Simulation summary

Formula  System  Theory  Remark  Infrared intensity lost (per cell, as that of one line of the same height) [km/mol]
(101) surface of α-cristobalite SiO2 with 4.9 Q³ silanols/nm²  loss peak (mostly the O-H stretch of OH bonded to Si) in the infrared difference spectrum (after less before, reacting groups only, field normal to the surface, 20 cm-1 line width) of the step O-SiH2I* + H2O → O-SiH2(OH)* + HI (earlier: SiH2I2 binds at O-H and loses I as HI), 1.6 nm² cell  r²SCAN+rVV10  not checked against measurements; the product may have lower forms  38